Crystal, Symmetry, Method, Result
Hf2SnO6, Pca21, r2SCAN meta-GGA, atomic volume 12.1 Å^3/atom
Li2NiMnO4, P2/c, DFT (PBE), max. atomic moment 2.39 μB; μ0M 0.00 T; energy change from FM to the most stable non-FM ordering -39 meV per magnetic atom
SrLa2Nb2O9, "R32, No. 155", r2SCAN meta-GGA, calculated minimum vertical gap between the valence and conduction bands 3.52 eV
Ba2SnSb2S6, "P-3, No. 147", HSE06 hybrid DFT, calculated minimum vertical gap between the valence and conduction bands 2.58 eV
LiV2F6, "P42/mnm, No. 136", r2SCAN+rVV10, magnetic moment 0.56 Bohr magnetons per atom
TiMnH4, "P4/mmm, No. 123", DFT (PBEsol), max. atomic moment 1.41 μB; μ0M 0.00 T; abs((N_↑ − N_↓)/(N_↑ + N_↓)) at EF 0.0 %; energy change from FM to the most stable non-FM ordering -4 meV per magnetic atom
MgPt(CN)6, "Fm-3m, No. 225", r2SCAN+rVV10, K0 51 GPa
BaNiC2, "P4/nmm, No. 129", r2SCAN meta-GGA, K0 63 GPa